Computed values

Task: estimate the r2SCAN meta-GGA result for Ga_Pt (4-fold site) in La2IrPt3Si4 (P-4m2, #115) (1 in 12).
Answer: lattice constant a 4.254 Å, lattice constant c 9.993 Å, mean distance from the doped site to its 4 nearest neighbours 2.498 Å and change in volume per atom 0.451 %

Q: What does MACE-MPA-0 (machine-learned potential) give for PtAl4Ga (P4/mmm, #123)?
A: The shear modulus (Hill average) is 42.79 GPa, the Young's modulus (Hill average) is 111.3 GPa, the elastic constant C11 is 147.2 GPa, the elastic constant C12 is 64.82 GPa, the elastic constant C13 is 70.50 GPa and the elastic constant C33 is 130.7 GPa.

Q: What does r2SCAN meta-GGA give for Cl_N in LaNiN (P4_2/mmc, #131) (1 in 8)?
A: The density of states within about 0.4 eV of the Fermi level is 0.483 states/eV per atom.

Task: estimate the GGA-PBEsol result for F_B (6-fold site) in Ru2B3 (P6_3/mmc, #194) (1 in 24).
Answer: substitution energy 2.1 eV

Q: What does HISS give for Nb5PdSe8 (Pm) (middle pair)?
A: The density of states within about 0.4 eV of the Fermi level is 0.262 states/eV per atom.

Task: estimate the r2SCAN meta-GGA result for the (001) surface of Ag4Cu3 (C2/m) (15.1 Å film).
Answer: density of states within about 0.2 eV of the Fermi level 0.298 states/eV per atom

Task: estimate the GGA-PBEsol result for P_i[0] in InGa5Al2P8 (Pm, #6) (32-atom cell, from the pure elements).
Answer: defect formation energy 3.2 eV

Q: What does DFT-LDA give for a (100) slab of SrAuP (I-4m2, #119) (8.6 Å film)?
A: The density of states within about 0.2 eV of the Fermi level is 0.449 states/eV per atom.

Q: What does TM give for Sb_Hf in HfV2O7 (Pa-3, #205) (1 in 4) (remark: doubtful)?
A: The net spin moment of the cell is 0.485 μB and the largest spin moment on one atom is 0.063 μB.

Task: estimate the DD-r²SCANH result for O substituting for Cl in Cs2SeF2Cl4 (I4/mmm) (1 in 16).
Answer: computed gap between filled and empty levels 2.788 eV, net spin moment of the cell 1 μB and largest spin moment on one atom 0.281 μB

Q: What does r2SCAN meta-GGA give for In8Al (I4/mmm, #139)?
A: The computed band gap is 0.0 eV.

Task: estimate the r2SCAN meta-GGA result for YAgSe2 (P-3m1, #164).
Answer: mean electron mass 0.63 m_e

Q: What does GGA-PBEsol give for Pt2ZnAu (C2/c, #15)?
A: The energy of formation is -0.2 eV/atom.

Task: estimate the optPBE-vdW result for the (110) surface of Ag2HgGeS2Se2 (Fmm2) (5.8 Å film).
Answer: computed band gap 1.1 eV

Task: estimate the r²SCAN+D3(BJ) result for Bi_Ga (site 1 of 2) in GaSe (P-6m2, #187) (1 in 16).
Answer: lattice constant a 3.776 Å, lattice constant c 16.18 Å, mean distance from the doped site to its 4 nearest neighbours 2.796 Å and change in volume per atom 1.884 %

Q: What does r²SCAN+SOC give for Br_Te in 1T-HfTe2 (P-3m1, #164) (1 in 18) (remark: doubtful: it includes the strain energy of another functional's geometry)?
A: The substitution energy is -0.6 eV.